HSE06 run on BaNb4O12Sr in P4/mmm, (001) facet, terminated by a half layer of SrO2 over Nb2O4, from the bulk band edges finished: VBM depth below vacuum = 6.7 eV
HSE06 run on NaNbS2 in P63/mmc, (10-14) facet, terminated by S over S and Na2Nb2, from the bulk band edges finished: VBM depth below vacuum = 3.8 eV
r2SCAN+rVV10 run on Cs4O3Pb in P21, (100) facet, terminated by Cs over Cs and O, from the bulk band edges finished: VBM depth below vacuum = 1.8 eV
r2SCAN run on AuORb in I4/mmm, (110) facet, terminated by Rb2AuO2 over 2 Au, from the bulk band edges finished: VBM depth below vacuum = 3.4 eV